Simulation summary

low-cristobalite BeF2 (001), 5.0 Å thick film / HSE06 / computed minimum direct band gap: 9.215 eV
Tl4InI5 (010) (Immm), 13.7 Å thick film / HSE06 / computed minimum direct band gap: 2.868 eV
Pb2CdI6 (P-31m) / rev-vdW-DF2 / computed minimum direct band gap: 2.512 eV
ordered In0.8Ga0.2P0.2Sb0.8 (010) (Cm), 4.5 Å thick film / HSE06 / computed minimum direct band gap: 1.976 eV
MgScGa, film, in (110) orientation,, thickness: approx. 9 Å / LDA (VWN) (remark: doubtful: the gap is so narrow that the bands may be crossed or inverted) / computed minimum direct band gap: 0.111 eV
ordered Cs0.5Rb0.5HCl2 (100) (I422), 7.2 Å thick film / HSE06 / computed minimum direct band gap: 6.458 eV
SrMg2As2 (P-3m1) / HISS / computed minimum direct band gap: 2.734 eV
ordered In0.5Ga0.5S0.5Te0.5 (R3m) / HSE06+D3 / computed minimum direct band gap: 1.430 eV / hole effective mass (harmonic mean over directions): 0.351 m_e
ordered HfS1.6Se0.4 (C2/m) / r2SCAN+rVV10 / computed minimum direct band gap: 1.336 eV
GaAl2AsSb2 (100) (I-4m2), 4.2 Å thick film / PBEsol / computed minimum direct band gap: 1.184 eV
CaAuSb (11-20) (P6_3mc), 9.3 Å thick film / HSE06 / computed minimum direct band gap: 0.530 eV
SrCaMgAsSb (110) (Cmc2_1), 8.7 Å thick film / LDA / computed minimum direct band gap: 0.928 eV
ordered AlP0.4As0.2Sb0.4 (Imm2) / HSE06 / computed minimum direct band gap: 1.322 eV / hole effective mass (harmonic mean over directions): 0.317 m_e
CuGeP2, (110) film, about 8 Å thick (on the ordered crystal's own axes), with Sb for the outermost P / HISS (remark: doubtful) / computed minimum direct band gap: 0.415 eV
CdO, film, in (10-10) orientation,, thickness: approx. 13 Å / HSE06 / computed minimum direct band gap: 1.286 eV
YAlCO (11-20) (P6_3mc), 8.6 Å thick film / N12-SX / computed minimum direct band gap: 2.066 eV